Computed values

| Formula | Space group | Functional | Result |
|---|---|---|---|
| triclinic Cs$_{7}$Li$_{2}$Si$_{2}$O$_{8}$ (1$\bar{1}$0) surface | #2 | PBE | surface energy 0.08 J/m² |
| 2H-tantalum(IV) sulfide | - | r²SCAN+rVV10 | net moment 0.00 μB per atom |